| crystal | space group | case | functional | theoretical smallest direct gap [eV] |
|---|---|---|---|---|
| In₂Al₂PAs₃ | P3m1, no. 156 | (101̄0) in-plane biaxial strain of +2.4%, no out-of-plane cell relaxation | DFT-PBEsol | 0.342 |
| RbO₂Cl | Cmcm, no. 63 | at the lattice parameters of KO₂Cl | r²SCAN+D4 | 3.282 |